- N on O's site near the interface of Al2O3 on Al0.25Ga0.75N(0001), 2.8 Å into the amorphous Al2O3 from interface 1, the Ga face, (0001), of Al0.25Ga0.75N against Al2O3, at a site bonded to 4 Al: DFT-HSE06 (remark: one site in one model; a metastable level; includes a wider rearrangement of the stack; its depth differs with its charge; this method missed its lab check) ε(+1/0) − E_VBM, Al₀.₂₅Ga₀.₇₅N 2.28 eV, thermodynamic transition level (+1/0), energy below the conduction band edge of Al₀.₂₅Ga₀.₇₅N 1.43 eV, defect level (+1/0) above E_V of a-Al₂O₃ 2.73 eV, energy from the +1/0 transition level up to the amorphous Al₂O₃ CBM 2.71 eV
- Si_Ga substituent at a Ga dangling-bond site with three N back-bonds near the SiO₂/polar-Al₀.₂₅Ga₀.₇₅N interfaces, 0.5 Å into the Al0.25Ga0.75N from interface 1, the metal face, (0001), of Al0.25Ga0.75N against SiO2: HISS (remark: one site in one model; the same calculation in HSE06 missed its lab check) ε(+1/0) − E_VBM, Al₀.₂₅Ga₀.₇₅N 3.49 eV
- H interstitial at Si₃N₄/polar Al₀.₂₅Ga₀.₇₅N interfaces, 2.0 Å into the amorphous Si3N4 from interface 2, the N face, (000-1), of Al0.25Ga0.75N against Si3N4, bonded to 1 N at charge +1, bonded to 1 N at charge -1: HISS (remark: one site in one model; a metastable level in HSE06; the defect moves or rebonds away from this site; the H stays a proton, with its electrons on the stack's own atoms; the same calculation in HSE06 missed its lab check) ε(+1/0) − E_VBM, Al₀.₂₅Ga₀.₇₅N 4.01 eV